Formula	Symmetry	Functional	Result
FeNi4Ru	P-1	DFT (r2SCAN)	nearest neighbours (Fe–Ni) 2.45 Å; nearest neighbours (Ni–Ni) 2.45 Å; nearest neighbours (Ru–Ru) 2.46 Å
MnGe (manganese monogermanide)	No. 194	DFT (r2SCAN)	formation energy -0.12 eV/atom
MnPd2Si	No. 63	DFT (r2SCAN)	reflectance (450 nm) 48 %; reflectance (550 nm) 51 %; reflectance (633 nm) 53 %; reflectance (650 nm) 53 %
PdIrVO6	P-31c	DFT (r2SCAN)	mean Bader charge (Pd) 1.50 e; mean Bader charge (Ir) 1.83 e; mean Bader charge (V) 2.27 e; mean Bader charge (O) -0.93 e
C11H12Cl2N6O	No. 2	r2SCAN+rVV10 shifted to the HSE06 gap	refractive index at 589 nm (at 26° from a) 1.67; refractive index at 589 nm (at 23° from b) 1.86; refractive index at 589 nm (at 36° from c) 2.05
Ba2Au4AlGe3	P-4m2	DFT (r2SCAN)	formation energy -0.56 eV/atom
VNiRhZn	P4mm	DFT (r2SCAN)	interband ε2 (3 eV) 24; interband ε2 (5 eV) 8.8
Br2Cl2Cs2Sr	No. 139	r2SCAN+rVV10	nearest neighbours (Sr–Cl) 2.79 Å; nearest neighbours (Sr–Br) 3.01 Å; nearest neighbours (Cs–Br) 3.53 Å
GeMnTa	No. 62	DFT (r2SCAN)	states at Fermi level with spin-orbit coupling 0.34 per eV per atom
Au2In2Pd3	No. 166	hybrid DFT (HSE06)	calculated band gap 0.00 eV
CsRbSeSnTe2	No. 12	r2SCAN+rVV10	electrons per atom (filled shells, Cs 5p) 6.0; band centre from the valence band top (filled shells, Cs 5p) -8.07 eV; electrons per atom (filled shells, Rb 4p) 6.0; band centre from the valence band top (filled shells, Rb 4p) -10.83 eV; electrons per atom (filled shells, Sn 5s) 1.3; band centre from the valence band top (filled shells, Sn 5s) -7.72 eV
CaPtP	I41md	DFT (r2SCAN)	absorption of a small sphere in water (400 to 700 nm) 20 μm²/μm³; absorption of a small sphere in water (700 to 1350 nm) 12 μm²/μm³
C13H15Fe2O6PS2	P-1	r2SCAN+rVV10	magnetic moment 0.00 μB/atom
MgPtZn	P-62m	DFT (r2SCAN)	electrons per atom (filled shells, Pt 5d) 9.5; band centre from the Fermi level (filled shells, Pt 5d) -3.34 eV; electrons per atom (filled shells, Zn 3d) 10; band centre from the Fermi level (filled shells, Zn 3d) -7.38 eV
CaIn3La2	No. 164	DFT (r2SCAN)	colour CIELAB (L*) 84; colour CIELAB (a*) -3; colour CIELAB (b*) 2; colour CIELAB (C*) 4
ILaO9V2	No. 57	DFT (r2SCAN)	energy above hull 0.0 meV/atom; cohesive energy 5.34 eV/atom; density 4.49 g/cm³; formation energy with spin-orbit coupling -2.255 eV/atom
AlInS3	No. 36	r2SCAN+rVV10 shifted to the HSE06 gap	refractive index at 589 nm (along a) 2.56; refractive index at 589 nm (along b) 2.47; refractive index at 589 nm (along c) 2.77
FeMoNbO6	No. 102	r2SCAN+U	mean Bader basin volume (Fe) 9.4 Å³; mean Bader basin volume (Nb) 9.0 Å³; mean Bader basin volume (Mo) 9.4 Å³; mean Bader basin volume (O) 12.5 Å³
GaS3Sc	No. 62	DFT (r2SCAN)	energy above hull 3 meV/atom; cohesive energy 4.65 eV/atom; density 3.03 g/cm³
CaLaGa3S7	P21	r2SCAN shifted to the HSE06 gap	refractive index at 589 nm (along b) 2.34; refractive index at 589 nm (at 9° from c) 2.35; refractive index at 589 nm (nearly perpendicular to the bc plane) 2.42
B7CrSc3	No. 63	DFT (r2SCAN)	plasma frequency 2.12 eV; rms Fermi velocity 3.09 ×10⁵ m/s; resistivity times mean free path 36.9 ×10⁻¹⁶ Ω m²; lowest plasma frequency 1.05 eV; highest plasma frequency 3.36 eV; resistivity times mean free path along best axis 15.7 ×10⁻¹⁶ Ω m²
La2Si4W3	No. 14	DFT (r2SCAN)	elastic constant (C44) 75.9 GPa; elastic constant (C55) 87.1 GPa; elastic constant (C66) 89.0 GPa; elastic constant (C15) -12.8 GPa; elastic constant (C25) -17.1 GPa; elastic constant (C35) 24.3 GPa
Ga2Te2S	Cc	r2SCAN+rVV10	volume 28.5 Å³/atom
CaMn2O4Sb	No. 15	r2SCAN+U	quadrupole coupling size (Sb) 584 MHz; highest NQR line (Sb) 175 MHz